Formula & Theory & Remark & Zr–C distance in the transition state, breaking bond [Å] & ν_imag of the transition state (magnitude, slab frozen) [cm^-1] & net atomic Bader charges summed over the adsorbate in the transition state [e] & ZPE correction to Ea,fwd [eV] \\
\hline
reaction Zr(CH3O)(MeCp)2* → Zr(CH3O)(MeCp)* + (MeCp)* on Si-terminated ZrSi2(021) (axes c < a < b) & rev-vdW-DF2 & a much lower path may exist & 2.61 & 37 & -0.08 & -0.10 \\